{"compound": "neutral Mg atom interacting with a neutral Ru atom in vacuum", "system": "ruthenium projectile, magnesium target at rest, energies in the laboratory system, classical scattering by the repulsive branch of the lowest state identified", "method": "scalar-relativistic r²SCAN", "remark": "not checked against measurements", "nuclear stopping cross section (at 516 eV) [eV Å²]": 569, "nuclear stopping cross section (at 1548 eV) [eV Å²]": 1010, "nuclear stopping cross section (at 5158 eV) [eV Å²]": 1650, "nuclear stopping cross section (at 15475 eV) [eV Å²]": 2360}
{"compound": "an isolated pair of neutral Be and Kr atoms", "system": "lowest electronic state found, classical scattering by the repulsive part of the potential, Be striking Kr at rest, by laboratory energy", "method": "scalar-relativistic r²SCAN", "remark": "not checked against measurements", "nuclear stopping cross section (at 111 eV) [eV Å²]": 46.0, "nuclear stopping cross section (at 332 eV) [eV Å²]": 68.3, "nuclear stopping cross section (at 1108 eV) [eV Å²]": 95.9, "nuclear stopping cross section (at 3323 eV) [eV Å²]": 109}
{"compound": "neutral Ne atom interacting with a neutral Kr atom in vacuum", "system": "krypton projectile, neon target at rest, energies in the laboratory system, classical scattering by the repulsive branch of the lowest state identified", "method": "scalar-relativistic r²SCAN", "remark": "this method missed its lab check on noble gases' repulsion below 80 eV", "nuclear stopping cross section (at 515 eV) [eV Å²]": 493, "nuclear stopping cross section (at 1546 eV) [eV Å²]": 844, "nuclear stopping cross section (at 5153 eV) [eV Å²]": 1370, "nuclear stopping cross section (at 15458 eV) [eV Å²]": 1850}
{"compound": "an isolated pair of neutral C and S atoms", "system": "lowest electronic state found, classical scattering by the repulsive part of the potential, C striking S at rest, by laboratory energy", "method": "scalar-relativistic r²SCAN", "remark": "not checked against measurements", "nuclear stopping cross section (at 137 eV) [eV Å²]": 107, "nuclear stopping cross section (at 412 eV) [eV Å²]": 164, "nuclear stopping cross section (at 1375 eV) [eV Å²]": 222}
{"compound": "neutral Pd atom interacting with a neutral Re atom in vacuum", "system": "rhenium projectile, palladium target at rest, energies in the laboratory system, classical scattering by the repulsive branch of the lowest state identified", "method": "scalar-relativistic r²SCAN", "remark": "not checked against measurements", "nuclear stopping cross section (at 275 eV) [eV Å²]": 629, "nuclear stopping cross section (at 825 eV) [eV Å²]": 1270, "nuclear stopping cross section (at 2750 eV) [eV Å²]": 2530, "nuclear stopping cross section (at 8249 eV) [eV Å²]": 4310}
{"compound": "neutral Ti atom interacting with a neutral W atom in vacuum", "system": "titanium projectile, tungsten target at rest, energies in the laboratory system, classical scattering by the repulsive branch of the lowest state identified", "method": "scalar-relativistic r²SCAN", "remark": "not checked against measurements", "nuclear stopping cross section (at 126 eV) [eV Å²]": 161, "nuclear stopping cross section (at 378 eV) [eV Å²]": 318, "nuclear stopping cross section (at 1260 eV) [eV Å²]": 612, "nuclear stopping cross section (at 3781 eV) [eV Å²]": 986}
{"compound": "neutral Si atom interacting with a neutral Zr atom in vacuum", "system": "zirconium projectile, silicon target at rest, energies in the laboratory system, classical scattering by the repulsive branch of the lowest state identified", "method": "scalar-relativistic r²SCAN", "remark": "not checked against measurements", "nuclear stopping cross section (at 425 eV) [eV Å²]": 590, "nuclear stopping cross section (at 1274 eV) [eV Å²]": 1040, "nuclear stopping cross section (at 4248 eV) [eV Å²]": 1650, "nuclear stopping cross section (at 12744 eV) [eV Å²]": 2350}
{"compound": "neutral Br atom interacting with a neutral I atom in vacuum", "system": "iodine projectile, bromine target at rest, energies in the laboratory system, classical scattering by the repulsive branch of the lowest state identified", "method": "scalar-relativistic r²SCAN", "remark": "not checked against measurements", "nuclear stopping cross section (at 259 eV) [eV Å²]": 656, "nuclear stopping cross section (at 776 eV) [eV Å²]": 1220, "nuclear stopping cross section (at 2588 eV) [eV Å²]": 2220, "nuclear stopping cross section (at 7765 eV) [eV Å²]": 3470}
{"compound": "an isolated pair of neutral Ag and Cs atoms", "system": "lowest electronic state found, classical scattering by the repulsive part of the potential, Ag striking Cs at rest, by laboratory energy", "method": "scalar-relativistic r²SCAN", "remark": "not checked against measurements", "nuclear stopping cross section (at 181 eV) [eV Å²]": 490, "nuclear stopping cross section (at 543 eV) [eV Å²]": 963, "nuclear stopping cross section (at 1812 eV) [eV Å²]": 1840, "nuclear stopping cross section (at 5435 eV) [eV Å²]": 2980}
{"compound": "neutral Be atom interacting with a neutral Ti atom in vacuum", "system": "titanium projectile, beryllium target at rest, energies in the laboratory system, classical scattering by the repulsive branch of the lowest state identified", "method": "scalar-relativistic r²SCAN", "remark": "not checked against measurements", "nuclear stopping cross section (at 631 eV) [eV Å²]": 297, "nuclear stopping cross section (at 1893 eV) [eV Å²]": 455, "nuclear stopping cross section (at 6311 eV) [eV Å²]": 605, "nuclear stopping cross section (at 18934 eV) [eV Å²]": 681}
{"compound": "neutral Mg atom interacting with a neutral Ga atom in vacuum", "system": "magnesium projectile, gallium target at rest, energies in the laboratory system, classical scattering by the repulsive branch of the lowest state identified", "method": "scalar-relativistic r²SCAN", "remark": "not checked against measurements", "nuclear stopping cross section (at 135 eV) [eV Å²]": 152, "nuclear stopping cross section (at 405 eV) [eV Å²]": 270, "nuclear stopping cross section (at 1349 eV) [eV Å²]": 435, "nuclear stopping cross section (at 4046 eV) [eV Å²]": 598}
{"compound": "neutral Tc atom interacting with a neutral I atom in vacuum", "system": "technetium projectile, iodine target at rest, energies in the laboratory system, classical scattering by the repulsive branch of the lowest state identified", "method": "scalar-relativistic r²SCAN", "remark": "not checked against measurements", "nuclear stopping cross section (at 177 eV) [eV Å²]": 484, "nuclear stopping cross section (at 531 eV) [eV Å²]": 925, "nuclear stopping cross section (at 1772 eV) [eV Å²]": 1700, "nuclear stopping cross section (at 5315 eV) [eV Å²]": 2760}
{"compound": "an isolated pair of neutral Sc and Ag atoms", "system": "lowest electronic state found, classical scattering by the repulsive part of the potential, Ag striking Sc at rest, by laboratory energy", "method": "scalar-relativistic r²SCAN", "remark": "not checked against measurements", "nuclear stopping cross section (at 340 eV) [eV Å²]": 569, "nuclear stopping cross section (at 1020 eV) [eV Å²]": 1050, "nuclear stopping cross section (at 3399 eV) [eV Å²]": 1930, "nuclear stopping cross section (at 10198 eV) [eV Å²]": 2950}
{"compound": "neutral Ga atom interacting with a neutral In atom in vacuum", "system": "gallium projectile, indium target at rest, energies in the laboratory system, classical scattering by the repulsive branch of the lowest state identified", "method": "scalar-relativistic r²SCAN", "remark": "not checked against measurements", "nuclear stopping cross section (at 161 eV) [eV Å²]": 337, "nuclear stopping cross section (at 482 eV) [eV Å²]": 654, "nuclear stopping cross section (at 1607 eV) [eV Å²]": 1190, "nuclear stopping cross section (at 4822 eV) [eV Å²]": 1880}
{"compound": "neutral Pd atom interacting with a neutral In atom in vacuum", "system": "indium projectile, palladium target at rest, energies in the laboratory system, classical scattering by the repulsive branch of the lowest state identified", "method": "scalar-relativistic r²SCAN", "remark": "not checked against measurements", "nuclear stopping cross section (at 208 eV) [eV Å²]": 550, "nuclear stopping cross section (at 624 eV) [eV Å²]": 1070, "nuclear stopping cross section (at 2079 eV) [eV Å²]": 1980, "nuclear stopping cross section (at 6237 eV) [eV Å²]": 3280}
{"compound": "an isolated pair of neutral P and K atoms", "system": "lowest electronic state found, classical scattering by the repulsive part of the potential, K striking P at rest, by laboratory energy", "method": "scalar-relativistic r²SCAN", "remark": "not checked against measurements", "nuclear stopping cross section (at 226 eV) [eV Å²]": 377, "nuclear stopping cross section (at 679 eV) [eV Å²]": 638, "nuclear stopping cross section (at 2262 eV) [eV Å²]": 909, "nuclear stopping cross section (at 6787 eV) [eV Å²]": 1180}